HSE06 run on GeO2 (space group P42/mnm), on the lattice of TiO2 finished: computed bandgap energy = 2.11 eV [lab value: unstrained GeO2 (rutile, P42/mnm): band gap = 4.68 eV]
HSE06@PBE run on MgCdSSe (space group P3m1, #156), under biaxial strain of -2.4% in the (10-10) plane, other dimensions fixed finished: computed bandgap energy = 2.31 eV